First-principles data

At the PET-OMAD-S (machine-learned potential) level, Li4Ti4Pt4AlGa3 (space group I4mm) shows an average volume per atom of 14.7 Å^3/atom.

According to SevenNet-0 (machine-learned potential), MnFe2PdNi2 (space group P4/mmm) has an average volume per atom of 12.4 Å^3/atom.

According to r²SCAN, Y$_2$PTe (space group Cmcm, No. 63) has an average volume per atom of 26.0 Å^3/atom.

According to r²SCAN, NbPd5Si (space group Cmmm) has an average volume per atom of 15.3 Å^3/atom.

According to PET-OMat-S (machine-learned potential), TiNi6Al (space group P4/mmm) has an average volume per atom of 11.4 Å^3/atom.

At the EAM (force field) level, Co3PdNi2 (space group P4/mmm) shows an average volume per atom of 11.8 Å^3/atom.

At the PET-MAD-S 1.6 (machine-learned potential) level, Cu$_3$AgAl$_3$ (space group P1, No. 1) shows an average volume per atom of 13.8 Å^3/atom.

At the PET-MAD-S 1.6 (machine-learned potential) level, ReRa2AgS5O (space group No. 107) shows an average volume per atom of 23.6 Å^3/atom.

At the PBEsol level, Ga$_8$As$_3$PSb$_4$ (space group R$\bar{3}$m, No. 166) shows an average volume per atom of 20.6 Å^3/atom.

At the PBEsol level, Cr2CuC (space group Pmmn) shows an average volume per atom of 10.2 Å^3/atom.

According to PBEsol, Ba$_2$Si$_3$Ge (space group Imm2, No. 44) has an average volume per atom of 25.4 Å^3/atom.

At the r²SCAN level, Co7Rh (space group Imm2) shows an average volume per atom of 11.2 Å^3/atom.